Simulation summary

With r2SCAN+rVV10, we obtain for bis(ethylcyclopentadienyl)ruthenium adsorbed on Cu(100) (clean surface) (A = 1.01 nm² per cell) (remark: crowded by its periodic images) a d(C_ads–Cu_surf), shortest of 2.49 angstrom and a net charge of the adsorbed molecule by Bader charge analysis of -0.02 e.